{"compound": "Ba2Bi", "space_group": "I4/mmm", "system": "substitutional arsenic impurity at the bismuth site (As(Bi)), 1 in 10", "method": "DFT-HSE06", "energy of substitution [eV]": 0.0}
{"compound": "Y3Sc2In3N8", "space_group": "Cm", "system": "substitutional zirconium impurity at the scandium site (Zr(Sc)) (site 2 of 2), 1 in 4", "method": "DFT (LDA)", "remark": "doubtful: it includes the strain energy of another functional's geometry", "energy of substitution [eV]": 0.0}
{"compound": "triclinic CaGe2O5", "system": "substitutional magnesium impurity at the calcium site (Mg(Ca)), 1 in 4", "method": "r2SCAN+SOC", "remark": "doubtful: it includes the strain energy of another functional's geometry", "energy of substitution [eV]": 1.7}
{"compound": "Mo3ReS6Te2", "space_group": "P1", "system": "I substituting for S (site 6 of 6), 1 in 12", "method": "HSE06+D3(BJ)", "remark": "doubtful: it includes the strain energy of another functional's geometry", "energy of substitution [eV]": 1.5}
{"compound": "YSc2CBi", "space_group": "P2/m", "system": "substitutional antimony impurity at the bismuth site (Sb(Bi)), 1 in 6", "method": "vdW-DF3-opt1", "remark": "doubtful: it includes the strain energy of another functional's geometry", "energy of substitution [eV]": -0.5}
{"compound": "chalcopyrite ZnGeAs2", "system": "substitutional titanium impurity at the zinc site (Ti(Zn)), 1 in 8", "method": "DFT-HSE06", "remark": "doubtful: it includes the strain energy of another functional's geometry", "energy of substitution [eV]": 0.3}
{"compound": "hexagonal GeSb4Te7", "space_group": "P-3m1", "system": "substitutional yttrium impurity at the antimony site (Y(Sb)) (site 1 of 2), 1 in 12", "method": "SCAN+rVV10", "remark": "doubtful: it includes the strain energy of another functional's geometry", "energy of substitution [eV]": -3.3}
{"compound": "TaCr2", "space_group": "Fd-3m", "system": "substitutional molybdenum impurity at the chromium site (Mo(Cr)), 1 in 16", "method": "rSCAN", "remark": "doubtful: it includes the strain energy of another functional's geometry", "energy of substitution [eV]": 0.2}
{"compound": "UReB3", "space_group": "P63/mmc", "system": "Y substituting for U, 1 in 6", "method": "DFT-r2SCAN", "energy of substitution [eV]": 0.1}
{"compound": "Co4Al13", "space_group": "Pnnm", "system": "Ga substituting for Al (site 8 of 15), 1 in 78", "method": "SOGGA11", "remark": "doubtful: it includes the strain energy of another functional's geometry", "energy of substitution [eV]": 0.4}
{"compound": "Sr2Zn4Ga3Ge", "space_group": "C222", "system": "substitutional indium impurity at the gallium site (In(Ga)) (4-fold site), 1 in 9", "method": "r2SCAN+SOC", "remark": "doubtful: it includes the strain energy of another functional's geometry", "energy of substitution [eV]": 0.1}
{"compound": "Sn2Si6C7Ge", "space_group": "Cm", "system": "substitutional arsenic impurity at the carbon site (As(C)) (site 2 of 7), 1 in 14", "method": "rev-vdW-DF2", "remark": "doubtful: it includes the strain energy of another functional's geometry", "energy of substitution [eV]": 3.0}
{"compound": "Sc3In2GaN6", "space_group": "Pm", "system": "substitutional cadmium impurity at the scandium site (Cd(Sc)) (site 3 of 3), 1 in 12", "method": "BEEF-vdW", "remark": "doubtful: it includes the strain energy of another functional's geometry", "energy of substitution [eV]": 5.9}
{"compound": "VPt2Pd6", "space_group": "Fmmm", "system": "substitutional nickel impurity at the platinum site (Ni(Pt)), 1 in 6", "method": "DFT-r2SCAN", "remark": "doubtful", "energy of substitution [eV]": 0.3}
{"compound": "Sr2Au3Zn4Al", "space_group": "C222", "system": "substitutional silver impurity at the gold site (Ag(Au)) (5-fold site), 1 in 9", "method": "DFT-HSE06", "remark": "doubtful: the cells may differ in a second way, such as a distortion that only some of them made, so their differences needn't come from the stated change", "energy of substitution [eV]": 0.8}
{"compound": "In5Al2Sb7", "space_group": "Cm", "system": "substitutional gallium impurity at the indium site (Ga(In)) (site 1 of 5), 1 in 15", "method": "DFT-PBEsol", "energy of substitution [eV]": -0.1}